Computed values

With transition-state theory on optB88-vdW//r2SCAN+rVV10, we obtain for bis(ethylcyclopentadienyl)ruthenium adsorbed on a full inhibitor layer of acetic acid (bound by AcOH + OH* → C2H3O2* + H2O; 3.4 per nm²), less one molecule per cell, on amorphous SiO2 with 4.1×10¹⁴ OH/cm² (A = 1.45 nm² per cell) (remark: not checked against measurements; one patch of a glass that a learned potential made; the slab has a lower form; with estimated vibrations) a Arrhenius activation energy of molecular desorption (250 °C) of 0.91 eV, a log10 of the rate constant of molecular desorption in s⁻¹ (150 °C) of 7.3, a log10 of the rate constant of molecular desorption in s⁻¹ (250 °C) of 9.4 and a log10 of the rate constant of molecular desorption in s⁻¹ (350 °C) of 10.8.